compound & case & functional & remark & log10 k_−1 (k_−1 in s⁻¹, reverse step, ZPE-corrected) at 125 °C & log10 k_−1 (k_−1 in s⁻¹, reverse step, ZPE-corrected) at 400 °C \\
\hline
missing nitrogen atom near the interface of Al$_{0.25}$Ga$_{0.75}$N coherently grown on GaN(0001) & 3.5 Å into the Al0.25Ga0.75N from interface 1, the Ga face, (0001), of GaN against Al0.25Ga0.75N, total charge +1, reaction: the N vacancy + H2 → 2 H on its cations & HISS + transition-state theory with a kT/h prefactor & one path at one site in one model; the H2 is bound to the site; not checked against measurements & -12.5 & -1.9 \\